{"compound": "BaBiRb", "space_group": "P-62m", "method": "DFT-r2SCAN", "incompressibility [GPa]": 18}
{"compound": "PtY", "space_group": "Cmcm", "method": "DFT-r2SCAN", "incompressibility [GPa]": 110}
{"compound": "Bi3In3Ni7PbThZr6", "space_group": "R3", "method": "r2SCAN+rVV10", "incompressibility [GPa]": 121}
{"compound": "Sc4HfP5", "space_group": "P63/mmc", "method": "DFT-r2SCAN", "incompressibility [GPa]": 111}
{"compound": "Ca2HfSnN4", "space_group": "C2/m", "method": "r2SCAN+rVV10", "incompressibility [GPa]": 170}
{"compound": "Be2GaO6V", "space_group": "P-1", "method": "DFT-r2SCAN", "incompressibility [GPa]": 180}
{"compound": "C8Ti5W3", "space_group": "R-3m", "method": "DFT-r2SCAN", "incompressibility [GPa]": 313}
{"compound": "La2Lu5Pd4", "space_group": "I4/mmm", "method": "DFT-r2SCAN", "incompressibility [GPa]": 60}
{"compound": "SnV6O8F6", "space_group": "C2/m", "method": "DFT-r2SCAN", "incompressibility [GPa]": 115}
{"compound": "O6Rh3Y", "space_group": "C2/m", "method": "DFT-r2SCAN", "incompressibility [GPa]": 145}
{"compound": "Ba5Pd4Cu4", "space_group": "Pmma", "method": "r2SCAN+rVV10", "incompressibility [GPa]": 44}
{"compound": "B2NTi2", "space_group": "R-3m", "method": "DFT-r2SCAN", "incompressibility [GPa]": 270}
{"compound": "AsNi2Sn", "space_group": "P-6m2", "method": "DFT-r2SCAN", "incompressibility [GPa]": 137}
{"compound": "BaGa2Zn2", "space_group": "I4/mmm", "method": "DFT-PBEsol", "incompressibility [GPa]": 56}
{"compound": "BaC12Li", "space_group": "P6/mmm", "method": "DFT-r2SCAN", "incompressibility [GPa]": 148}
{"compound": "Ti4TaN3", "space_group": "R-3m", "method": "DFT-r2SCAN", "incompressibility [GPa]": 234}